Simulation summary

* (-111)-oriented monoclinic HfO2 after surface hydroxylation (2.3 × 10¹⁴ terminal and 2.3 × 10¹⁴ bridging OH groups/cm²), surface O atom (bonded to 3 Hf, and to Hf of the adsorbate; 1.3 Å below the adsorbate-free surface's top heavy atom) beside the adsorbed product of the step O-Hf(NMe2)3* → O-Hf(NMe2)(NMeCH2)* + HNMe2 (earlier: Hf(NMe2)4 binds at O-H and loses NMe2 as HNMe2), θ = 0.76 nm⁻²: r2SCAN+rVV10 (remark: the product may have lower forms) O-Hf bond length (min) 2.22 angstrom, longest O–Hf bond length 2.30 angstrom, r(O_surf–Hf_ads) 2.05 angstrom